formula & system & theory & remark & segregation energy to the free surface, referenced to a substitutional solute in bulk Ru, most favourable site on either fracture surface (negative favours segregation) [eV] \\
\hline
Al at a Σ = 13 (31-40)[0001] symmetric tilt GB in hexagonal close-packed Ru & one solute atom per 0.83 nm² & r2SCAN & not checked against measurements; the host has moments that may be an artifact & -1.44 \\